Calculated properties

Q: What does DFT (r2SCAN) give for tetragonal WPt₁₂Al₃ (P4/mmm)?
A: The field gradient Vzz (W) is 4.91 ×10²¹ V/m² and the field gradient's asymmetry (W) is 0.00.

Task: estimate the r²SCAN+rVV10 result for triclinic RbSb₂Br₇ (P1̄).
Answer: field gradient Vzz (Rb) -0.64 ×10²¹ V/m², field gradient's asymmetry (Rb) 0.91, quadrupole coupling size (Rb) 2.08 MHz and highest NQR line (Rb) 1.18 MHz